First-principles data

- Al3Ni2Tb (space group P6/mmm): r²SCAN energy of formation -0.69 eV per atom
- Ba2CsFO4Si (space group I4/mcm): r²SCAN net moment 0.00 μB per atom
- Ca2GePbTe4 (space group Pm): r2SCAN+rVV10 density 5.74 g/cm³, energy above competing phases 33 meV/atom, cohesive energy 3.77 eV/atom
- Al7Ba3Si16 (space group P-43n), (110) slab: r²SCAN surface energy 0.89 J/m²